DFT results

| Compound | Symmetry | Method | Result |
|---|---|---|---|
| CH3Cl3Te | P2_1/c, monoclinic | r²SCAN+rVV10 shifted to the HSE06 gap | onset of direct absorption at 1 per μm 4.08 eV; calculated onset above band gap 0.11 eV; onset of direct absorption at 10 per μm 4.32 eV; direct absorption at 589 nm 0.00 per μm; efficiency of an ideal solar cell 0.5 μm thick by direct absorption 0.0 % |
| Ca4 In1 Pd1 | C2/c, monoclinic | DFT (r2SCAN) | width of hyperbolic range 0.00 eV; mean interband ε2 from 800 to 2500 nm 37 |